{"compound": "Si(110), with one H on each top Si atom", "system": "etch step (*Si)(*SiH)2SiF + HCl(g) → (*SiH)2SiClF + *SiH (HCl breaking the Si-Si back bond), 1.25 nm² cell", "method": "r²SCAN+rVV10", "Δμz per cell (TS − initial surface, z pointing out of the surface) [e Å]": -0.17, "TS Hirshfeld charge (reacting Cl atom) [e]": -0.04, "TS Hirshfeld charge (reacting H atom) [e]": 0.00, "change in surface-normal dipole per cell with products adsorbed vs. the pre-reaction surface (outward positive) [e Å]": -0.16}